Simulation summary

1. Al2In (space group #12): PBEsol mean bond length between the Al site and its 12 nearest neighbours 3.029 angstrom
2. Co2AlNi2 (space group #12): PBEsol mean bond length between the Al site and its 12 nearest neighbours 2.493 angstrom